DFT results

[r2SCAN+rVV10] isolated Mo adatom on Cu(111) covered with 0.25 ML of Cl (remark: functionals disagree on its spin; the added element's arrangement is assumed): nearest Cl neighbor distance in the transition-state geometry of the most favorable hop = 2.40 Å, vertical distance above the clean surface's outermost atom at the saddle of the minimum-barrier hop = 0.21 Å, Bader charge at the transition state for the most favourable hop = 1.02 e, abs(μ_spin) on the adatom (Hirshfeld, easiest-hop saddle) = 3.17 μB